Simulation summary

Ba$_{6}$ZnMn$_{2}$Cl$_{6}$F$_{12}$ (space group P-3) / r²SCAN+U / Ba 5p orbital occupancy per atom 6.0 / normalized first moment of the occupied Ba 5p projected density of states about the VBM -10.74 eV / Zn 3d orbital occupancy per atom 10 / normalized first moment of the occupied Zn 3d projected density of states about the VBM -5.76 eV / Mn 3d orbital occupancy per atom 5.1 / normalized first moment of the occupied Mn 3d projected density of states about the VBM -1.47 eV
MnSiON (space group Pca2$_{1}$) / DFT-r2SCAN / Mn 3d orbital occupancy per atom 5.2 / Mn 3d-band center vs. E$_{F}$ (occupied states) -3.58 eV / Si 3p orbital occupancy per atom 1.5 / Si 3p-band center vs. E$_{F}$ (occupied states) -5.16 eV / O 2p orbital occupancy per atom 5.1 / O 2p-band center vs. E$_{F}$ (occupied states) -6.33 eV
K$_{4}$TlF$_{5}$ (space group I4/m) / DFT-r2SCAN / F 2p orbital occupancy per atom 5.8 / normalized first moment of the occupied F 2p projected density of states about the VBM -2.29 eV
TlCrMo$_{2}$O$_{8}$ (space group Pnma) / r²SCAN+U / Tl 6s orbital occupancy per atom 1.9 / normalized first moment of the occupied Tl 6s projected density of states about the VBM -2.62 eV / Tl 6p orbital occupancy per atom 0.5 / normalized first moment of the occupied Tl 6p projected density of states about the VBM -3.11 eV / Cr 3d orbital occupancy per atom 4.0 / normalized first moment of the occupied Cr 3d projected density of states about the VBM -2.11 eV
MnCuAs (space group Pnma) / DFT-r2SCAN / Mn 3d orbital occupancy per atom 5.5 / normalized first moment of the occupied Mn 3d projected density of states about the VBM -3.74 eV / Cu 3d orbital occupancy per atom 9.7 / normalized first moment of the occupied Cu 3d projected density of states about the VBM -3.78 eV / As 4s orbital occupancy per atom 1.7 / normalized first moment of the occupied As 4s projected density of states about the VBM -12.30 eV
CaPdAs (space group P-6m2) / DFT-r2SCAN / Pd 4d orbital occupancy per atom 9.4 / Pd 4d-band center vs. E$_{F}$ (occupied states) -3.10 eV / As 4s orbital occupancy per atom 1.7 / As 4s-band center vs. E$_{F}$ (occupied states) -11.11 eV / As 4p orbital occupancy per atom 4.2 / As 4p-band center vs. E$_{F}$ (occupied states) -2.85 eV
C$_{12}$H$_{18}$Cl$_{4}$N$_{4}$Zn (space group P-1) / r²SCAN+rVV10 / C 2p orbital occupancy per atom 2.8 / normalized first moment of the occupied C 2p projected density of states about the VBM -5.11 eV / Cl 3p orbital occupancy per atom 5.7 / normalized first moment of the occupied Cl 3p projected density of states about the VBM -1.68 eV
Rb2KVS4 (space group Pmmn) / r²SCAN+rVV10 / Rb 4p orbital occupancy per atom 6.0 / normalized first moment of the occupied Rb 4p projected density of states about the VBM -10.21 eV / K 3p orbital occupancy per atom 6.0 / normalized first moment of the occupied K 3p projected density of states about the VBM -13.92 eV / V 3d orbital occupancy per atom 3.7 / normalized first moment of the occupied V 3d projected density of states about the VBM -2.41 eV
RaRu2Xe5F22 (space group Fmmm) / DFT-r2SCAN / Ru 4d orbital occupancy per atom 5.2 / normalized first moment of the occupied Ru 4d projected density of states about the VBM -4.21 eV / Xe 5p orbital occupancy per atom 4.6 / normalized first moment of the occupied Xe 5p projected density of states about the VBM -2.55 eV / F 2p orbital occupancy per atom 5.5 / normalized first moment of the occupied F 2p projected density of states about the VBM -2.86 eV
HgInIBr$_{4}$ (space group C2/m) / r²SCAN+rVV10 / Hg 5d orbital occupancy per atom 10 / normalized first moment of the occupied Hg 5d projected density of states about the VBM -5.87 eV / In 5s orbital occupancy per atom 0.9 / normalized first moment of the occupied In 5s projected density of states about the VBM -6.02 eV / In 5p orbital occupancy per atom 1.4 / I 5p orbital occupancy per atom 5.3
C$_{13}$H$_{5}$ClO$_{9}$Ru$_{3}$ (space group P-1) / r²SCAN+rVV10 / Ru 4d orbital occupancy per atom 7.0 / normalized first moment of the occupied Ru 4d projected density of states about the VBM -2.90 eV / H 1s orbital occupancy per atom 0.7 / normalized first moment of the occupied H 1s projected density of states about the VBM -5.50 eV / C 2p orbital occupancy per atom 2.4 / normalized first moment of the occupied C 2p projected density of states about the VBM -5.57 eV
BaFeN$_{3}$ (space group Cmcm) / DFT-r2SCAN / Ba 5p orbital occupancy per atom 6.0 / normalized first moment of the occupied Ba 5p projected density of states about the VBM -13.31 eV / Fe 3d orbital occupancy per atom 6.3 / normalized first moment of the occupied Fe 3d projected density of states about the VBM -3.40 eV / N 2p orbital occupancy per atom 3.8 / normalized first moment of the occupied N 2p projected density of states about the VBM -4.98 eV
Mg2In3TiS8 (space group R-3m) / DFT-r2SCAN / In 5s orbital occupancy per atom 0.9 / normalized first moment of the occupied In 5s projected density of states about the VBM -7.12 eV / In 5p orbital occupancy per atom 1.5 / Ti 3d orbital occupancy per atom 2.5 / normalized first moment of the occupied Ti 3d projected density of states about the VBM -2.36 eV / S 3p orbital occupancy per atom 4.9
GeOSe (space group I2$_{1}$2$_{1}$2$_{1}$) / DFT-r2SCAN / Ge 4s orbital occupancy per atom 0.9 / normalized first moment of the occupied Ge 4s projected density of states about the VBM -8.92 eV / Ge 4p orbital occupancy per atom 1.3 / normalized first moment of the occupied Ge 4p projected density of states about the VBM -4.51 eV / O 2p orbital occupancy per atom 5.0 / normalized first moment of the occupied O 2p projected density of states about the VBM -3.95 eV
C$_{10}$H$_{6}$N$_{2}$O$_{4}$S$_{2}$ (space group P2$_{1}$/c) / r²SCAN+rVV10 / N 2p orbital occupancy per atom 2.9 / normalized first moment of the occupied N 2p projected density of states about the VBM -5.39 eV / S 3p orbital occupancy per atom 3.7 / normalized first moment of the occupied S 3p projected density of states about the VBM -4.26 eV
Na4Sc3UTe8 (space group R-3m, rhombohedral) / r²SCAN+rVV10 / Sc 3d orbital occupancy per atom 1.6 / normalized first moment of the occupied Sc 3d projected density of states about the VBM -3.00 eV / U 6d orbital occupancy per atom 2.2 / U 5f orbital occupancy per atom 3.2 / normalized first moment of the occupied U 5f projected density of states about the VBM -0.17 eV / Te 5s orbital occupancy per atom 1.7
Ni$_{3}$Ir (space group Cmmm) / DFT-r2SCAN / Ni 3d orbital occupancy per atom 8.8 / Ni 3d-band center vs. E$_{F}$ (occupied states) -2.20 eV / Ir 5d orbital occupancy per atom 8.0 / Ir 5d-band center vs. E$_{F}$ (occupied states) -3.72 eV
GaSnGe2 (space group I-42d) / DFT-r2SCAN / Sn 5p orbital occupancy per atom 2.4 / Sn 5p-band center vs. E$_{F}$ (occupied states) -2.74 eV / Ge 4s orbital occupancy per atom 1.3 / Ge 4s-band center vs. E$_{F}$ (occupied states) -8.21 eV / Ge 4p orbital occupancy per atom 2.7 / Ge 4p-band center vs. E$_{F}$ (occupied states) -2.44 eV
NaPb$_{2}$IrO$_{6}$ (space group R3) / DFT-r2SCAN / O 2p orbital occupancy per atom 4.9 / O 2p-band center vs. E$_{F}$ (occupied states) -3.66 eV
Sr2Pt4ZnIn3 (space group P-4m2) / DFT-r2SCAN / In 5p orbital occupancy per atom 2.3 / In 5p-band center vs. E$_{F}$ (occupied states) -3.06 eV
C$_{8}$H$_{7}$BF$_{4}$O$_{2}$Si (space group P-1) / r²SCAN+rVV10 / H 1s orbital occupancy per atom 0.6 / normalized first moment of the occupied H 1s projected density of states about the VBM -5.17 eV / Si 3p orbital occupancy per atom 1.5 / normalized first moment of the occupied Si 3p projected density of states about the VBM -4.24 eV / B 2p orbital occupancy per atom 1.3 / normalized first moment of the occupied B 2p projected density of states about the VBM -5.01 eV
Ta$_{5}$Cr$_{4}$Al (space group P4/mmm) / DFT-r2SCAN / Ta 5d orbital occupancy per atom 4.0 / Ta 5d-band center vs. E$_{F}$ (occupied states) -2.32 eV / Cr 3d orbital occupancy per atom 5.2 / Cr 3d-band center vs. E$_{F}$ (occupied states) -1.58 eV / Al 3p orbital occupancy per atom 2.4 / Al 3p-band center vs. E$_{F}$ (occupied states) -3.50 eV
Ca$_{2}$Cu$_{3}$Si$_{5}$ (space group Ibam) / DFT-r2SCAN / Cu 3d orbital occupancy per atom 9.7 / Cu 3d-band center vs. E$_{F}$ (occupied states) -4.04 eV / Si 3p orbital occupancy per atom 3.3 / Si 3p-band center vs. E$_{F}$ (occupied states) -3.90 eV
Ni$_{2}$GaAl (space group Fm-3m) / DFT-r2SCAN / Ni 3d orbital occupancy per atom 9.0 / Ni 3d-band center vs. E$_{F}$ (occupied states) -2.30 eV / Ga 4s orbital occupancy per atom 1.1 / Ga 4s-band center vs. E$_{F}$ (occupied states) -8.05 eV / Ga 4p orbital occupancy per atom 2.5 / Ga 4p-band center vs. E$_{F}$ (occupied states) -4.67 eV
YAu$_{2}$Al$_{5}$ (space group Immm) / DFT-r2SCAN / Y 4d orbital occupancy per atom 2.0 / Y 4d-band center vs. E$_{F}$ (occupied states) -2.85 eV / Au 5d orbital occupancy per atom 9.5 / Au 5d-band center vs. E$_{F}$ (occupied states) -6.45 eV / Al 3p orbital occupancy per atom 2.3 / Al 3p-band center vs. E$_{F}$ (occupied states) -4.18 eV
CsRbGeTe$_{2}$Se (space group C2/m) / r²SCAN+rVV10 / Cs 5p orbital occupancy per atom 6.0 / normalized first moment of the occupied Cs 5p projected density of states about the VBM -8.15 eV / Rb 4p orbital occupancy per atom 6.0 / normalized first moment of the occupied Rb 4p projected density of states about the VBM -10.78 eV / Ge 4s orbital occupancy per atom 1.3 / normalized first moment of the occupied Ge 4s projected density of states about the VBM -9.06 eV
CsTbP4O12 (space group P21) / DFT-r2SCAN / Cs 5p orbital occupancy per atom 6.0 / normalized first moment of the occupied Cs 5p projected density of states about the VBM -5.47 eV / Tb 5d orbital occupancy per atom 1.1 / normalized first moment of the occupied Tb 5d projected density of states about the VBM -3.61 eV / P 3p orbital occupancy per atom 1.1 / normalized first moment of the occupied P 3p projected density of states about the VBM -5.53 eV
Y$_{2}$FeSn$_{2}$ (space group C2/m) / DFT-r2SCAN / Y 4d orbital occupancy per atom 2.1 / Y 4d-band center vs. E$_{F}$ (occupied states) -1.98 eV / Fe 3d orbital occupancy per atom 6.7 / Fe 3d-band center vs. E$_{F}$ (occupied states) -2.59 eV / Sn 5s orbital occupancy per atom 1.4 / Sn 5s-band center vs. E$_{F}$ (occupied states) -7.87 eV
C$_{6}$H$_{4}$Cl$_{2}$O$_{2}$S (space group P2$_{1}$/c) / r²SCAN+rVV10 / S 3p orbital occupancy per atom 3.8 / normalized first moment of the occupied S 3p projected density of states about the VBM -4.04 eV / Cl 3p orbital occupancy per atom 5.0 / normalized first moment of the occupied Cl 3p projected density of states about the VBM -4.11 eV
CrTiVO$_{6}$ (space group P4$_{2}$nm) / r²SCAN+U / Cr 3d orbital occupancy per atom 4.0 / normalized first moment of the occupied Cr 3d projected density of states about the VBM -2.53 eV / Ti 3d orbital occupancy per atom 1.9 / normalized first moment of the occupied Ti 3d projected density of states about the VBM -4.25 eV / V 3d orbital occupancy per atom 2.8 / normalized first moment of the occupied V 3d projected density of states about the VBM -4.65 eV
TiMnRhGa (space group I-4m2) / DFT-r2SCAN / Ti 3d orbital occupancy per atom 2.9 / normalized first moment of the occupied Ti 3d projected density of states about the VBM -2.21 eV / Mn 3d orbital occupancy per atom 5.6 / normalized first moment of the occupied Mn 3d projected density of states about the VBM -2.99 eV / Rh 4d orbital occupancy per atom 8.3 / normalized first moment of the occupied Rh 4d projected density of states about the VBM -3.21 eV
cubic Ag2O (space group Pn-3m) / DFT-r2SCAN / Ag 4d orbital occupancy per atom 9.7 / normalized first moment of the occupied Ag 4d projected density of states about the VBM -3.36 eV / O 2p orbital occupancy per atom 5.1 / normalized first moment of the occupied O 2p projected density of states about the VBM -4.23 eV